Simulation summary

AuSn2Sb (space group R3m) | r²SCAN | electronic density of states near the Fermi level (within about 0.2 eV): 0.477 states/eV per atom | mean Fermi speed: 8.865 10⁵ m/s
Au5Cu4, thin film exposing the (001) face, about 7 Å thick, with lithium in place of the outermost gold | GGA-PBEsol (remark: doubtful: the result may have an error that comes from the set-up or the analysis) | distance from a substituent to the closest unsubstituted atom of the slab: 2.561 Å
Mg2Pb2Se3Te (space group P1) | GGA-PBEsol (remark: doubtful: it relaxed to a cell whose proportions differ from the given one's by over 8%) | orientationally averaged effective hole mass (harmonic average): 0.253 m_e | isotropic shear modulus μ (Hill approximation): 21.23 GPa | Young's modulus E in the Hill approximation: 52.83 GPa | Voigt-Reuss-Hill Poisson ratio ν_VRH: 0.244 | longitudinal sound velocity v_l (polycrystalline): 3.074 km/s
cubic RuFeIrSi (space group F-43m, no. 216) | r²SCAN | magnetic moment: 1.13 μ_B/atom
CaRhSn2 (space group Cmcm), (001) surface, 11.2 Å film | HSE | vacuum work function: 4.08 eV
orthorhombic ScNiP (space group Pnma, no. 62) | GGA-PBEsol | mean atomic volume: 13.6 Å³ per atom
monoclinic ordered Hf1.5Ti1.5WSi4 (space group Pm, no. 6), point defect Ni_{Si} (site 8 of 8), 1 in every 16 substituted | GGA-PBEsol (remark: doubtful: the cell may not be fully relaxed) | substitution energy E_sub: 0.21 eV
trigonal Zr2Ge (space group P31m, no. 157), point defect Vac_{Ge}⁰ (site 2 of 2), supercell size: 27 atoms, chemical potential limit: Ge-rich | optB88-vdW (remark: doubtful: it includes the strain energy of another functional's geometry) | formation energy E_f: 3.58 eV